crystal, space group, case, method, atomic volume [A^3/atom]
GaTi2SiN5, P21/c, -, r2SCAN meta-GGA, 11.4
HfMnNiZn₂Ge₄, "P3m1, #156", -, r2SCAN meta-GGA, 18.1
ScIn₃O₆, "P-1, #2", -, r2SCAN meta-GGA, 12.1
BaRuF₅, "P2₁2₁2₁, #19", -, r2SCAN meta-GGA, 14.3
Li₂BaI₄, "I422, #97", -, r2SCAN meta-GGA, 37.5
SbI2Cl, P-1, -, r2SCAN+rVV10, 38.6
Cu₃FeGaRh₃O₉, "P3m1, #156", -, r2SCAN+U+rVV10, 11.3
Cu₂Mg₃O₅, "C2/m, #12", -, r2SCAN+U, 9.6
FeGaGe2, Cmmm, -, r2SCAN meta-GGA, 16.0
TaCo3CuAs4, Pm, -, r2SCAN+rVV10, 13.9
MnSb₂Se₅, "P-1, #2", -, r2SCAN+rVV10, 25.6
Cs₃Ca₇Cl₂F₁₅, "Cmcm, #63", NSP calculation, r2SCAN meta-GGA, 17.5